First-principles data

Task: estimate the r2SCAN+rVV10 result for a neutral Ge atom on Ga's site in H-terminated GaN(000-1) (75% H coverage of the top-layer atoms, lateral cell area 1.05 nm²) (remark: its electronic state is in doubt; the polar slab has an unscreened field).
Answer: average bond distance ⟨r⟩ to the surrounding host atoms for Ge in the second atomic plane 1.87 Å